First-principles data

According to HSE06, interstitial H atom in the vicinity of the a-HfO<sub>2</sub>/a-In<sub>3</sub>GaZn<sub>2</sub>O<sub>8</sub> interface (3.0 Å from interface 1 in a-In<sub>3</sub>GaZn<sub>2</sub>O<sub>8</sub>, bonded to 1 O for q = +1 and to 1 Ga + 1 In for q = -1) (remark: one site in one model; one charge is only metastable; this method missed its lab check) has an ε(+1/-1) − E<sub>VBM</sub>, a-HfO<sub>2</sub> of 3.62 eV and an energy from the +1/-1 transition level up to the amorphous HfO<sub>2</sub> CBM of 1.93 eV.

At the r2SCAN on r2SCAN+rVV10 geometries level, an O atom (bonded to C, and to Rh of the surface) of intact adsorbed CF3COOH on bare Rh(111) (coverage 1.01 per nm²) shows a Q<sub>Bader</sub> of O (ground state) of -1.07 e, a q<sub>Bader</sub>(O) with the core hole (hole charge included) of -0.71 e and an increase in the adsorbate's Bader electron population with the core hole (an overestimate of the charge transfer) of 0.70.